First-principles data

compound; symmetry; system; functional; remark; result
Zn4SeS2Te; Pmm2; -; rVV10; -; cell volume per atom 22.9 A^3/atom
Mg3BeTe4; P-43m, no. 215; -; PBEsol; -; calculated direct band gap 2.373 eV
Ca2SbH; P4/nmm, no. 129; -; r2SCAN; -; cell volume per atom 22.9 A^3/atom
MgSc2GeO6; P-3m1, no. 164; -0.8% (0001) biaxial strain; r2SCAN; -; "lattice parameter a 3.184 Å; c 13.55 Å; theoretical density 3.946 g/cm3; mean nearest-neighbor separation 1.965 Å; d_min(O–first shell) 1.887 Å; longest center-to-vertex distance in the O coordination polyhedron 2.022 Å"
MgInCu; P4/nmm, no. 129; -; AM05; -; formation energy per atom -0.02 eV per atom
Ta2CrCo3; R-3m; -; HSE06; -; calculated band gap 0.00 eV
Rb2LiLuF6; Fm-3m; -; LDA; without LO-TO splitting; highest-frequency Γ mode without LO–TO splitting 524 cm^-1
Ag3BiS2Te2; C2, no. 5; -; PBEsol; -; density of states N(E) averaged over approximately E_F ± 0.2 eV 0.622 states/eV per atom